Calculated properties

With HSE06 ΔSCF on r2SCAN geometries, we obtain for Hf-site In neighboring an O vacancy (In_Hf–V_O) in m-HfO2 (charge -1, on the O site with 3 Hf at 2.04 to 2.14 Å, atom: Hf with 6 O at 2.00 to 2.23 Å, 2.2 Å from the defect) (remark: such values missed their lab check, which had only other elements; the frozen core may make Hf's shifts 10 to 20% too large) a core-level Hf 4f binding-energy shift (relative to the perfect crystal) of -0.49 eV.
With PBEsol ΔSCF on HSE06 geometries, we obtain for a Hf atom (bonded to 5 O at 1.93 to 2.13 Å; 2.0 Å from the defect's centre; 1.3 Å into the amorphous HfO2 from the interface) at an O vacancy (charge +2; 0.3 Å into the amorphous HfO2 from the interface) in a stack of HfO2 on SiO2 (both amorphous) (remark: atoms' shifts narrowly missed their lab check; one small model of the interface; includes a wider rearrangement of the stack; atoms move off their sites; the frozen core made Hf's shifts 21% too large in test molecules) a core-level Hf 4f binding-energy shift (relative to the same atom without the defect) of 1.05 eV, an initial-state part of the Hf 4f shift (relative to the same atom without the defect) of 1.11 eV and a final-state (screening) part of the Hf 4f shift (relative to the same atom without the defect) of -0.06 eV.
Calculations on a Hf atom (bonded to 7 O at 2.08 to 2.83 Å; 2.3 Å from the defect's centre; 3.0 Å into the amorphous HfO2 from the electrode's outer plane) at an O vacancy (4.3 Å into the amorphous HfO2 from the electrode's outer plane) in a stack of metal-insulator-metal stack (amorphous HfO2, TiN(001) electrodes) with r2SCAN ΔSCF (remark: atoms' shifts narrowly missed their lab check; one small model of the interface; the stack has a lower, rebuilt form; without the defect, a final state screened by an electron from the metal, up to 1 eV under the poorly screened one; a final state screened by an electron from the metal, up to 1 eV under the poorly screened one; the frozen core made Hf's shifts 21% too large in test molecules) yield a core-level Hf 4f binding-energy shift (relative to the same atom without the defect) of -0.27 eV.
With PBEsol ΔSCF on r2SCAN geometries, we obtain for N on O's site next to W on Hf's site in HfZrO4 (Pc) (polar orthorhombic phase, Hf and Zr in alternate (001) planes, charge +1, on the O site with 2 Hf at 2.04 to 2.13 Å and 1 Zr at 2.17 Å, atom: Hf with 6 O at 2.03 to 2.24 Å and 1 N at 2.30 Å, 2.3 Å from the defect) (remark: such values missed their lab check, which had only other elements; the frozen core may make Hf's shifts 10 to 20% too large) a core-level Hf 4f binding-energy shift (relative to the perfect crystal) of 0.13 eV.